DFT results

compound & space group & system & method & remark & result & measured \\
\hline
C2H6Cd & P2_1/c & under 1 GPa & r2SCAN+D3(BJ)-ATM & doubtful & directionally averaged hole effective mass (harmonic mean) 2.497 m0 & - \\
Sr2NiO2Cl2 & I4/mmm & spins alternating (101) planes & DFT (PBEsol) & - & total magnetic moment per atom 0.0 Bohr magnetons per atom & - \\
In3GaNAs3 & R3m & under 2 GPa & DFT (r2SCAN) & - & DOS within ~0.2 eV of E_F 0.112 states/eV per atom & - \\
Ti2Fe3Al & P4/mmm & - & WC & - & average volume per atom 12 Å³ per atom & - \\
rock-salt GeSe & Fm-3m & - & TM & doubtful: it includes the strain energy of another functional's geometry & formation energy -0.2 eV atom⁻¹ & GeSe (Pnma): formation enthalpy -50.3 kJ/mol (298.15 K) \\
Cs2MgSnTe4 & I-42m & - & DFT (PBEsol) & - & unit cell dimension a 9.051 Å; lattice parameter c 7.394 Å; theoretical density 5.040 g cm⁻³; average nearest-neighbour interatomic distance 3.017 Å & - \\
NbWSe5 & P2_1/m & - & PBEsol+DMFT & - & max. long-lived d moment (PM state) 0.122 μ_B; instantaneous d-shell moment (maximum over sites) 1.684 μ_B; ratio of the quasiparticle effective mass to the band mass 1.076 & - \\
TiRh6Ga & P4/mmm & - & PET-OMat-S (machine-learned potential) & - & single-crystal elastic constant C44 136.4 GPa; Hill-averaged Poisson ratio 0.324; isotropic aggregate V_P 5.479 km s⁻¹; transverse elastic wave velocity in the polycrystal 2.793 km s⁻¹; θ_D from the mean sound velocity 384.7 K & - \\